Computed values

| Compound | Space group | System | Method | Result | measured |
|---|---|---|---|---|---|
| Zr2GaC | R3m | lithium atom occupying a gallium lattice site, substitution level 1/7 | DFT (PBEsol) | substitution energy 1.82 eV | - |
| D03 Fe3Al | - | - | BEEF-vdW | density of states within about 0.4 eV of the Fermi level 0.960 states/eV per atom; spin polarisation near the Fermi level -45.76 %; largest spin moment on one atom 2.411 μB | ordered moment = 2.14 μB (ordered bcc, for Fe, Fe site with eight Fe neighbours) |